ordered Mg0.5Hg0.25Zn0.25S (I-42m), carriers: electrons / a thermal average over PBEsol's bands (fitted to HSE06's) / HSE06 conductivity effective mass of electrons 0.238 m_0